formula, system, functional, remark, interatomic distance between bonded O and Ir atoms [angstrom], O–C bond length to the adsorbate [angstrom]
"Ir(111), with a quarter layer of O in fcc hollows (2×2)", "surface O atom (bonded to Ir, and to C of the adsorbate; 0.9 Å above the adsorbate-free surface's top heavy atom) beside intact adsorbed CF, coverage 0.98 per nm²", r2SCAN+rVV10, "at best metastable, as a reacted form is lower; a bond of the surface opens", 2.19, 1.25